| Compound | Space group | System | Method | Remark | Formation energy per atom [eV atom⁻¹] |
|---|---|---|---|---|---|
| Sc₂S₂Se | R-3m | - | rMS-RPBEl | doubtful: it includes the strain energy of another functional's geometry | -1.77 |
| Pt₅CdSi (platinum cadmium silicide) | P4/mmm | - | SG4 | - | -0.42 |
| ZrTiSi (zirconium titanium silicide) | P4/nmm | - | DFT-LDA | - | -0.51 |
| CsKReBr6 | F-43m | - | r2SCAN meta-GGA | not the ground state | -1.35 |
| Ba₂SrTi₃O₉ (barium strontium titanium oxide) | Amm2 | - | MACE-MPA-0 (machine-learned potential) | - | -3.25 |
| C₂₂H₁₂Se₄ | P-1 | - | rev-vdW-DF2 | doubtful: it includes the strain energy of another functional's geometry | 0.13 |
| Sc₂AlNbO₇ (scandium aluminum niobium oxide) | C2/m | C2/m order with 100% unlike pairs | optPBE-vdW | - | -3.38 |
| Mn-Ir-Pd-Ni compound Mn₃Ir₂PdNi₆ | Pmm2 | - | HSE06 hybrid DFT | doubtful | -0.24 |
| Co-Fe-Ni compound CoFe₄Ni₃ | C2 | - | HSE06 hybrid DFT | doubtful: it includes the strain energy of another functional's geometry | -0.10 |
| AlB4Sb5 | Imm2 | - | HSE06 hybrid DFT | doubtful: it includes the strain energy of another functional's geometry | 0.30 |
| Lu-Co-Sn compound Lu₄Co₂Sn₅ | C2/m | - | HSE06 hybrid DFT | doubtful: it includes the strain energy of another functional's geometry | -0.46 |
| Mn-Pt-Ni compound Mn₃Pt₄Ni | Cmmm | - | SOGGA | doubtful: it includes the strain energy of another functional's geometry | -0.33 |
| InTeS | P2₁/c | - | PBEsol+D3(BJ) | doubtful: it includes the strain energy of another functional's geometry | -0.39 |
| In₂GaAl₂BAs₆ | P1 | P1 order with 60% unlike pairs | r2SCAN meta-GGA | - | -0.31 |
| Ge5Si4C3 | Pm | - | r2SCAN meta-GGA | - | 0.40 |
| Ba2OsN2 | I4/mmm | - | GGA-PBEsol | doubtful | -0.49 |